Computed values

Formula, Symmetry, Case, Method, Remark, Surface energy [J/m2]
Sc3Cu2Al(101) slab, No. 123, 12.3-Å-thick slab, HSE06 hybrid DFT, doubtful: it includes the strain energy of another functional's geometry, 1.61
FrZnI3(010) slab, No. 36, 7.4-Å-thick slab, DFT (PBEsol), -, 0.05
CaNiSi3(100) slab, No. 107, 8.1-Å-thick slab, DFT (PBEsol), -, 1.15
BaPd2GaSb(100) slab, No. 129, 6.9-Å-thick slab, HSE06 hybrid DFT, doubtful: it includes the strain energy of another functional's geometry, 0.76
Ga2STe2(100) slab, No. 44, 6.2-Å-thick slab, HSEsol+SOC, doubtful: it includes the strain energy of another functional's geometry, 0.39
Fe3CoPt4(110) slab, No. 123, 5.7-Å-thick slab, PET-OMat-S (machine-learned potential), -, 2.20
Bi3InTe6(110) slab, No. 36, 9.6-Å-thick slab, PET-OMat-S (machine-learned potential), -, -0.01
FePt3Ni3, R3m, "(11-20) surface, 5.3 Å film", EAM (force field), -, 2.38
Y2RuNi(110) slab, No. 225, 9.5-Å-thick slab, SevenNet-0 (machine-learned potential), -, 1.00
nickel arsenic sulfide (NiAsS), No. 29, "(100) slab, 11.2-Å-thick slab", HSE12s, doubtful: it includes the strain energy of another functional's geometry, 0.20
TlIn4I5(100) slab, No. 71, 4.8-Å-thick slab, DFT (PBEsol), -, 0.11
VPd3, P63/mmc, "(0001) surface, 8.8 Å film", DFT-LDA, doubtful: it includes the strain energy of another functional's geometry, 2.12